DFT (r2SCAN) gives the (111) facet of vacancy-ordered double perovskite rubidium hafnium chloride (5.8 Å slab) an electron affinity of 2.53 eV.

HSE06@PBE gives the (11-20) facet of ordered CdS0.5Se0.5 (space group P3m1, #156) (6.3 Å slab) an electron affinity of 3.86 eV.

DFT-PBEsol predicts that the (100) facet of SnSrLi2Se4 (space group I-42m, #121) (10.5 Å slab) has an electron affinity of 4.27 eV.

r2SCAN+D3(BJ) predicts that a sheet of SnGeBi4Se8 (space group Cm) (1 layer) (remark: doubtful) has an electron affinity of 5.66 eV.

As measured, NaCl (Fm-3m) has an electron affinity of 0.5 eV. DFT (r2SCAN) gives the (001) facet of rock-salt sodium chloride (8.4 Å slab) an electron affinity of 1.11 eV.

DFT (r2SCAN) gives a neutral phosphorus-on-sulfur antisite defect (P(S)) in a sheet of ZnYPS (32-site supercell) (remark: doubtful) an electron affinity of 5.99 eV.

optB86b-vdW gives the (001) facet of ZrMgN2 (space group Pnma, #62) (11.1 Å slab) an electron affinity of 2.35 eV.

DFT (LDA) predicts that an ultrathin sheet of ordered Hf0.5Zr0.25Ti0.25Se2 (space group P2/m, #10) (layer count 1) has an electron affinity of 5.48 eV.